Calculated properties

[PBE+D3(BJ)] HgCd2S2Se [P3m1], (11-20) surface, 4.2 Å film: ionization energy = 5.7 eV
[PBE] ordered PbS0.5Se0.5(110) [P4/mmm], d_slab = 6.1 Å: ionization energy = 4.5 eV
[PBEsol] SnGeO4 [Cmmm], (010) surface, 6.6 Å film: ionization energy = 7.7 eV
[r2SCAN] Pb2TeS [R-3m], (11-20) surface, 8.7 Å film: ionization energy = 4.9 eV
[WC] GaAgO2(11-20) [P3m1], d_slab = 6.4 Å (remark: doubtful: the cells may differ in a second way, such as a distortion that only some of them made, so their differences needn't come from the stated change): ionization energy = 6.2 eV
[PBE+D3(BJ)] layered hexagonal AlN(10-10) [P6_3/mmc], d_slab = 11.5 Å: ionization energy = 4.7 eV; vs observed: AlN (P63mc): ionisation energy 9.5 eV (air-exposed epitaxial film, unchanged after sputter and anneal, synchrotron ARUPS)
[HSE06] Mg3P2 [P-3m1], (11-20) surface, 12.4 Å film: ionization energy = 4.7 eV
[HSE06@PBE] Sn3ZnO4 [Pmm2], sheet, 2 layers (remark: doubtful): ionization energy = 4.5 eV
[PBE] w-BN [P63mc], (10-10) surface, 6.6 Å film: ionization energy = 5.7 eV
[WC] ordered Mg0.8Zn0.2O(100) [C2/m], d_slab = 4.3 Å: ionization energy = 4.1 eV
[RPBE] ordered Sn0.25Ge0.75(11-20) [R3m], 12.7 Å film with H-terminated surfaces: ionization energy = 4.3 eV
[HSE06] ordered MgS0.8Se0.2(11-20) [R3m], d_slab = 8.1 Å: ionization energy = 6.9 eV
[PBE+D3(BJ)] SnHfSe4 [C2/m], sheet, 1 monolayer: ionization energy = 5.8 eV
[PBE] wurtzite CdTe(11-20) [P6_3mc], d_slab = 11.6 Å: ionization energy = 5.4 eV; vs observed: CdTe (phase not stated): ionisation energy 5.78 eV (photothreshold)
[HSE06@PBE] BiNaF4(11-20) [R-3m], d_slab = 6.0 Å: ionization energy = 7.3 eV
[PBE] ordered Mg0.5Zn0.5O(11-20) [P3m1], d_slab = 6.5 Å: ionization energy = 5.7 eV
[r2SCAN+D3(BJ)-ATM] Bi3Sb3Se4Te5 [Cm], sheet, 1 monolayer (remark: doubtful): ionization energy = 5.3 eV
[r2SCAN+D4] α-MgCl2 [R-3m], sheet, 4 layers: ionization energy = 8.4 eV
[PBE] zincblende AlP(110) [F-43m], d_slab = 7.8 Å: ionization energy = 5.8 eV
[HSE06] ordered Zr0.5Hf0.5O2(100) [I-4m2], d_slab = 8.0 Å: ionization energy = 7.8 eV
[PBE+D3(BJ)] 2H-PbI2 [P-3m1], sheet, 3 monolayers: ionization energy = 6.2 eV
[rev-vdW-DF2] PbSe [Cmcm], sheet, 2 monolayers: ionization energy = 4.6 eV
[PBEsol] SnSiO4 [P-421m], (100) surface, 6.8 Å film: ionization energy = 7.4 eV
[HSE06@PBE] AlIn2P3(010) [Imm2], d_slab = 6.1 Å: ionization energy = 5.7 eV
[PBEsol] ordered GeS0.5Te0.5(11-20) [R3m], d_slab = 8.0 Å: ionization energy = 4.8 eV
[PBE0@PBE] 4H-SiC(10-10), 10.7 Å film with H-terminated surfaces: ionization energy = 6.0 eV
[LDA] ZnCd3Se4 [I-42m], sheet, 5 layers: ionization energy = 5.8 eV
[HSE06@PBE] B2 KCl [Pm-3m], (110) surface, 16.3 Å film: ionization energy = 6.6 eV; vs observed: KCl (phase not stated): ionisation energy 8.6 eV (valence band below vacuum level, electron absorption)
[PBEsol] ordered Cd0.2Zn0.8S0.8Se0.2(11-20) [R3m], d_slab = 5.8 Å: ionization energy = 5.9 eV
[LDA] SnPtS2Se2 [C2/m], sheet, 2 layers: ionization energy = 5.5 eV
[PW91] Te5Se [C2], (100) surface, 17.5 Å film: ionization energy = 5.1 eV
[PBEsol] AgLiF2(100) [Pmn2_1], d_slab = 4.7 Å: ionization energy = 5.8 eV